[DFT-LDA] indium bismuth oxide (InBiO4) in P2/c, no. 13, (001)-plane biaxial strain: +3%, cell clamped out of plane: strain energy per atom = 21.41 meV atom⁻¹, avg. in-plane stress (+ = tension) = 8.256 GPa
[TM] Sr4SbTe2Cl in I4/mmm, +2.4% biaxial strain in the (100) plane, other dimensions held: strain energy per atom = 9.741 meV atom⁻¹, avg. in-plane stress (+ = tension) = 1.779 GPa
[PET-OMat-S+D3(BJ) (machine-learned potential)] stibnite Sb2S3 in Pnma, +3% biaxial strain in the (001) plane: strain energy per atom = 7.821 meV atom⁻¹, avg. in-plane stress (+ = tension) = 1.698 GPa
[MS1] Ba2SrCaO4 in P2/m, +5.4% shear strain between [100] and [010]: strain energy per atom = 7.399 meV atom⁻¹, τ_shear = 2.367 GPa
[DFT (PBEsol)] Sr2Ca4TeSe5 in C2, no. 5, applied [100]–[010] shear of +3.38%: strain energy per atom = 2.978 meV atom⁻¹, τ_shear = 1.018 GPa
[r²SCAN+rVV10] tin bismuth sulfide (SnBi4S7) in P-3m1, no. 164, ε_[11-20] = +2.4%, uniaxial: strain energy per atom = 3.261 meV atom⁻¹, uniaxial stress (+ tensile, − compressive) = 1.687 GPa
[MACE-MPA-0 (machine-learned potential)] Pb4STe3 in C2/m, no. 12, ε_[010] = -1.5%, uniaxial: strain energy per atom = 1.028 meV atom⁻¹, uniaxial stress (+ tensile, − compressive) = -0.653 GPa
[DFT (r2SCAN)] GaNbO4 in F-43m, +1.5% uniaxial strain along [110]: strain energy per atom = 0.942 meV atom⁻¹, uniaxial stress (+ tensile, − compressive) = 0.816 GPa